Formula, Symmetry, Method, Cell volume per atom [Å³ per atom]
SrLaTi2O6, I-42m, r²SCAN-L, 12.1